{"formula": "TaFeCo", "sg": "Imma, No. 74", "case": "(013)-oriented surface", "xc": "r2SCAN", "work function [eV]": 4.4}
{"formula": "BaNi5Ga3", "sg": "P4/mbm, No. 127", "case": "(001)-oriented surface, no spin", "xc": "r2SCAN", "work function [eV]": 1.4}
{"formula": "PdPtCdSn", "sg": "Cmcm", "case": "(131) surface", "xc": "PBEsol", "work function [eV]": 4.6}
{"formula": "Ti2P3", "sg": "R-3m", "case": "(0001) surface", "xc": "r2SCAN", "work function [eV]": 5.8}
{"formula": "Zr2Si3", "sg": "Pmma, No. 51", "case": "(102)-oriented surface", "xc": "r2SCAN", "work function [eV]": 4.3}
{"formula": "WCo5", "sg": "P63/mmc", "case": "(10-11) surface", "xc": "r2SCAN", "work function [eV]": 4.8}
{"formula": "ScTiN2", "sg": "P63/mmc", "case": "(10-10) surface", "xc": "r2SCAN", "work function [eV]": 3.2}
{"formula": "MnTaN2", "sg": "Cmcm, No. 63", "case": "(011)-oriented surface", "xc": "r2SCAN+rVV10", "work function [eV]": 4.1}
{"formula": "Co3Ni", "sg": "Pm-3m", "case": "(111) surface", "xc": "r2SCAN", "work function [eV]": 5.0}
{"formula": "CoOs2Au3Al4", "sg": "P4/nmm", "case": "(001) surface, no spin", "xc": "r2SCAN", "work function [eV]": 4.4}
{"formula": "Pt8Al", "sg": "C2/m, No. 12", "case": "(31-2)-oriented surface", "xc": "r2SCAN", "work function [eV]": 5.5}
{"formula": "NiAl2O", "sg": "I-4m2", "case": "(001) surface, no spin", "xc": "r2SCAN", "work function [eV]": 6.9}
{"formula": "Hf5TiC6", "sg": "P4/mmm, No. 123", "case": "(110)-oriented surface", "xc": "r2SCAN", "work function [eV]": 4.2}
{"formula": "L21 Ru2VGa", "case": "(110)-oriented surface", "xc": "r2SCAN", "work function [eV]": 4.7}
{"formula": "HfNb5C6", "sg": "C2/m, No. 12", "case": "(10-1)-oriented surface", "xc": "r2SCAN", "work function [eV]": 3.5}
{"formula": "Mo2SiC", "sg": "P6_3/mmc, No. 194", "case": "(10-10)-oriented surface", "xc": "r2SCAN", "work function [eV]": 4.5}
{"formula": "RuIr3Sn8", "sg": "Pm-3m, No. 221", "case": "(111)-oriented surface", "xc": "r2SCAN", "work function [eV]": 4.5}
{"formula": "Rh3Bi4", "sg": "C2/m, No. 12", "case": "(001)-oriented surface", "xc": "r2SCAN", "work function [eV]": 4.1}
{"formula": "AlIr2O6", "sg": "Pbcn, No. 60", "case": "(210)-oriented surface", "xc": "r2SCAN", "work function [eV]": 6.0}
{"formula": "YHf2ZrN4", "sg": "P21/m", "case": "(001) surface", "xc": "r2SCAN", "work function [eV]": 1.7}
{"formula": "TaMoN2", "sg": "P-6m2, No. 187", "case": "(0001)-oriented surface", "xc": "r2SCAN", "work function [eV]": 5.8}
{"formula": "C11b NbSi2", "sg": "I4/mmm", "case": "(001) surface", "xc": "r2SCAN", "work function [eV]": 4.2, "measured": "NbSi2 (P6222): work function = 4.18 eV (298 K)"}
{"formula": "SrLa7Zr6N14", "sg": "R-3, No. 148", "case": "(10-11)-oriented surface", "xc": "r2SCAN", "work function [eV]": 2.3}
{"formula": "ZrGeSi", "sg": "Cmcm", "case": "(001) surface", "xc": "r2SCAN", "work function [eV]": 4.2}
{"formula": "PtTi8As4Te8", "sg": "R-3m, No. 166", "case": "(0001)-oriented surface", "xc": "r2SCAN", "work function [eV]": 4.9}
{"formula": "ZrCu2Zn", "sg": "Fm-3m, No. 225", "case": "(211)-oriented surface", "xc": "r2SCAN", "work function [eV]": 4.0}
{"formula": "TbOs2P", "sg": "P2_1/c, No. 14", "case": "(001)-oriented surface", "xc": "r2SCAN", "work function [eV]": 2.4}
{"formula": "Sc5Rh2", "sg": "C2/c", "case": "(20-1) surface", "xc": "r2SCAN", "work function [eV]": 3.6}
{"formula": "Nb2C", "sg": "P-3m1", "case": "(01-13) surface", "xc": "r2SCAN", "work function [eV]": 3.8}
{"formula": "Rb3Sc8S12", "sg": "P2/m, No. 10", "case": "(001)-oriented surface", "xc": "r2SCAN", "work function [eV]": 1.1}
{"formula": "Nb3Ga", "sg": "P4/mmm, No. 123", "case": "(221)-oriented surface", "xc": "r2SCAN", "work function [eV]": 4.5}
{"formula": "HfTi2C2", "sg": "P-3m1, No. 164", "case": "(01-13)-oriented surface", "xc": "r2SCAN", "work function [eV]": 3.5}